Compound & Symmetry & Functional & Bulk modulus B_0 [GPa] & expt. \\
\hline
K2SrTh4Mg6P6N4S & #139 & r2SCAN+rVV10 & 56 & - \\
NaNbO3 & #227 & DFT-r2SCAN & 113 & NaNbO3 (Pbcm): bulk modulus 157.5 GPa (298 K) \\
Ni2Cd3Si & #227 & DFT-r2SCAN & 124 & - \\
CsCo4Ge3 & #123 & r2SCAN+rVV10 & 56 & - \\
CsPd2Rh2O8 & #11 & DFT-r2SCAN & 49 & - \\
Sc6Pd6CuAl16 & #225 & DFT-r2SCAN & 113 & - \\
ScNiB4 & #139 & DFT-r2SCAN & 201 & - \\
YbPtAuIn & F-43m & DFT-PBEsol & 112 & - \\
K2Zn3Se4 & #115 & r2SCAN+rVV10 & 44 & - \\
BiGa(BO3)2 & #5 & r2SCAN+rVV10 & 40 & - \\
Nb2O5 & I4mm & DFT-r2SCAN & 168 & - \\
Sc4SeS4 & #2 & DFT-r2SCAN & 80 & - \\